First-principles data

## SiHMe3 adsorbed on chlorinated monoclinic HfO2(-111), with 2.3 terminal Cl and 6.9 bridging Cl per nm², coverage 0.76 per nm², intact
ωB97M-V//r²SCAN+rVV10 results
remark: not checked against measurements
electronic adsorption energy ΔE_ads, exothermic negative: -0.47 eV

## TiF4 on the bare p(2×2)-reconstructed Ge(100) surface with buckled dimers, molecularly adsorbed at 0.78 per nm²
r²SCAN+rVV10 results
remark: this method missed its lab check
electronic adsorption energy ΔE_ads, exothermic negative: -0.67 eV

## CHF3 adsorbed on α-cristobalite SiO2(101) with 4.9 Si-CH3 per nm², coverage 0.61 per nm², intact
r²SCAN+rVV10 results
remark: not checked against measurements
electronic adsorption energy ΔE_ads, exothermic negative: -0.28 eV

## H2(ads) on Mo(110)
rev-vdW-DF2 results
remark: this method missed its lab check
adsorbate binding energy (negative = attractive): -0.40 eV